When Al7As4Sb3 (space group R3) (+1.6% uniaxial strain along [0001]) is calculated with HSE06, the computed smallest direct gap is 2.255 eV, the harmonic average of the effective mass of holes over crystal directions is 0.240 m_e, the E(ε) − E(0) is 2.399 meV/atom and the uniaxial stress (tension positive) is 1.884 GPa.
When C2H6Se6 (space group P2_1/c) (-1.5% uniaxial strain along [010], other dimensions held) is calculated with PBE0, the computed smallest direct gap is 2.035 eV.
We ran HSE06 on stannite-type Cu2HgGeS4 (-1% uniaxial strain along [100]) and found that its computed smallest direct gap is 1.203 eV, its E(ε) − E(0) is 0.323 meV/atom and its uniaxial stress (tension positive) is -0.507 GPa. In experiments on unstrained Cu2HgGeS4 (high-temperature orthorhombic, Pmn21), the band gap is 1.6 eV.
When YSc2Al2N5 (yttrium scandium aluminum nitride) (space group C2/m) (-1% biaxial strain in the (001) plane) is calculated with HSE06, the computed smallest direct gap is 2.273 eV.
When RbBe4As3 (rubidium beryllium arsenide) (space group P4/mmm) (on the lattice of CsBe4As3) is calculated with PBE0-1/3, the computed smallest direct gap is 2.576 eV.
We ran GW (G0W0@r²SCAN) on K2CdTiO4 (potassium cadmium titanium oxide) (space group I-4) (+1.12% shear strain between [001] and [110]) and found that its computed smallest direct gap is 5.102 eV.
We ran HSE06 on triclinic CaGe2O5 (at 12 GPa) and found that its computed smallest direct gap is 5.357 eV.
We ran GW (G0W0@HSE06) on Ba4YSbS8 (space group Cmmm) and found that its computed smallest direct gap is 2.035 eV.
We ran PBEsol on Ba2ZnF6 (barium zinc fluoride) (space group I4/mmm) and found that its computed smallest direct gap is 5.823 eV.
When C6Al2Cl10N2S4 (space group P-1) (at 6 GPa) is calculated with HSE06+D3, the computed smallest direct gap is 1.652 eV.
When MgScAlTe4 (space group I-4) (+0.5% uniaxial strain along [110]) is calculated with HSE06, the computed smallest direct gap is 2.514 eV, the E(ε) − E(0) is 0.094 meV/atom and the uniaxial stress (tension positive) is 0.177 GPa.
We ran HSE06 on Cs3VTe4 (space group I-43m) and found that its computed smallest direct gap is 1.722 eV, its C11 is 23.37 GPa, its C12 is 2.93 GPa and its C44 is -3.38 GPa.